Computed values

r2SCAN run on La₅PtIn₂ (space group Pbam) finished: main component V_zz of the EFG tensor at In = 5.75 ×10²¹ V/m², asymmetry parameter η of the In EFG tensor = 0.51, magnitude of the In quadrupole coupling constant = 107 MHz, position of the highest-frequency peak in the indium NQR spectrum = 17.5 MHz
r2SCAN run on YCu₆Ga₄ (space group P6̄m2) finished: main component V_zz of the EFG tensor at Y = -2.78 ×10²¹ V/m², asymmetry parameter η of the Y EFG tensor = 0.00
r2SCAN run on ReN2 (space group P21/c) finished: main component V_zz of the EFG tensor at Re = 11.6 ×10²¹ V/m², asymmetry parameter η of the Re EFG tensor = 0.41, magnitude of the Re quadrupole coupling constant = 545 MHz, position of the highest-frequency peak in the rhenium NQR spectrum = 158 MHz
r2SCAN+rVV10 run on C₁₈H₁₂CuN₂O₂ (space group P2₁/c) finished: main component V_zz of the EFG tensor at N = -5.49 ×10²¹ V/m², asymmetry parameter η of the N EFG tensor = 0.09, magnitude of the N quadrupole coupling constant = 2.71 MHz, position of the highest-frequency peak in the nitrogen NQR spectrum = 2.09 MHz, main component V_zz of the EFG tensor at Cu = 3.19 ×10²¹ V/m², asymmetry parameter η of the Cu EFG tensor = 0.73
r2SCAN run on Ba₂Sr₂Ga₃ (space group C2/m) finished: main component V_zz of the EFG tensor at Ba = -5.49 ×10²¹ V/m², asymmetry parameter η of the Ba EFG tensor = 0.54, magnitude of the Ba quadrupole coupling constant = 31.3 MHz, position of the highest-frequency peak in the barium NQR spectrum = 16.4 MHz, main component V_zz of the EFG tensor at Sr = 5.55 ×10²¹ V/m², asymmetry parameter η of the Sr EFG tensor = 0.04
r2SCAN run on TmCoGa₅ (space group P4/mmm) finished: main component V_zz of the EFG tensor at Co = -0.31 ×10²¹ V/m², asymmetry parameter η of the Co EFG tensor = 0.00, magnitude of the Co quadrupole coupling constant = 3.15 MHz, position of the highest-frequency peak in the cobalt NQR spectrum = 0.674 MHz
r2SCAN run on MnPd₃Zn₂ (space group Cmmm) finished: main component V_zz of the EFG tensor at Mn = -1.71 ×10²¹ V/m², asymmetry parameter η of the Mn EFG tensor = 0.01, magnitude of the Mn quadrupole coupling constant = 13.7 MHz, position of the highest-frequency peak in the manganese NQR spectrum = 4.10 MHz
r2SCAN+U run on MnH2CPO6 (space group C2/m) finished: main component V_zz of the EFG tensor at Mn = 3.35 ×10²¹ V/m², asymmetry parameter η of the Mn EFG tensor = 0.22, magnitude of the Mn quadrupole coupling constant = 26.8 MHz, position of the highest-frequency peak in the manganese NQR spectrum = 7.95 MHz, main component V_zz of the EFG tensor at H = 2.95 ×10²¹ V/m², asymmetry parameter η of the H EFG tensor = 0.10